Calculated properties

## amorphous InGaZnO4
r²SCAN results
remark: a learned potential made the glass
average coordination number of O: 3.52

## amorphous indium gallium zinc oxide with In:Ga:Zn = 2:3:1
r²SCAN results
remark: a learned potential made the glass
average coordination number of O: 3.34